PBEsol run on MnHgSeTe in P3m1 (remark: not the ground state) finished: mean atomic volume = 29 A^3/atom
PBEsol+D3 run on Mg2Hg2S3Se in P3m1 finished: mean atomic volume = 24 A^3/atom